{"formula": "Ge4SeS3", "sg": "P-1", "case": "Re on Ge's site, an ordered alloy, on the 2i site with 2 S + 1 Se neighbours at a mean 2.48 Å", "xc": "r2SCAN+rVV10", "nearest-neighbour Re–S distance, charge state +1 [Å]": 2.38, "off-center distance of the Re dopant, charge state +1 [Å]": 0.82, "nearest-neighbour Re–S distance, charge state 0 [Å]": 2.36, "off-center distance of the Re dopant, charge state 0 [Å]": 0.89, "nearest-neighbour Re–S distance, charge state -1 [Å]": 2.35, "off-center distance of the Re dopant, charge state -1 [Å]": 0.88}